Simulation summary

## BaIr2GaGe (I4mm)
r2SCAN meta-GGA results
density of states at the Fermi energy including spin-orbit interaction: 0.36 per eV per atom

## Pd3AuSn2 (P-3m1)
r2SCAN meta-GGA results
interband part of Im ε(ω) at a photon energy of 0.5 eV: 46
interband part of Im ε(ω) at a photon energy of 0.75 eV: 32
interband part of Im ε(ω) at a photon energy of 1 eV: 32
interband part of Im ε(ω) at a photon energy of 1.25 eV: 19
interband part of Im ε(ω) at a photon energy of 1.5 eV: 16
interband part of Im ε(ω) at a photon energy of 2 eV: 11

## AuSn4Te5 (I4/mmm)
r2SCAN+rVV10 results
nearest-neighbour bond length d(Au–Te): 2.89 Å
nearest-neighbour bond length d(Sn–Te): 3.02 Å

## CsK3Zn2Sn2 (Pm), 119Sn Mössbauer spectrum
r2SCAN meta-GGA results
mean isomer shift δ with respect to CaSnO3 or SnO2: 1.99 mm/s